| Compound | Symmetry | Case | Functional | Remark | m_e* [m0] | observed |
|---|---|---|---|---|---|---|
| NaLi₂AcBi₂ | P-3m1 | - | DFT-PBEsol | doubtful: the gap is so narrow that the bands may be inverted | 0.32 | - |
| chalcopyrite MgSiN₂ | I-42d | -2.4% (001) biaxial strain | LAK | - | 0.42 | - |
| GaOBr | Pmmn | - | r2SCAN+rVV10+SOC | - | 0.28 | - |
| CdAs₂ | I4₁22 | under biaxial strain of +1.6% in the (100) plane, other dimensions fixed | GLLB-SC | doubtful | 0.21 | unstrained CdAs2 (I4122): electron mass = 0.2 m_e |
| La₆MoO₁₂ | R-3 | - | DFT-r2SCAN | doubtful | 5.59 | - |
| Fr₂PdF₆ | Fm-3m | - | DFT-r2SCAN | - | 3.73 | - |
| C₆H₄Br₂O₂Se | Pc | - | MS0 | doubtful | 1.22 | - |
| Ag₂CdGeS₃Se | Cm | - | DFT-HSE06 | - | 0.16 | - |
| C₈H₈Br₄ | P2₁/c | under an applied pressure of 1 GPa | HSE06+D3(BJ) | doubtful | 1.97 | - |
| La₃TiO₄Cl₅ | Pnma | - | DFT-PBEsol | - | 2.19 | - |
| Zn2Sn2SiO8 | C2/m | on the lattice of Cd2Sn2SiO8 | PBEsol+D3(BJ) | - | 0.22 | - |
| Ag4Cd2SnGeS8 | Pm | at 4.5 GPa | SCAN | - | 0.16 | - |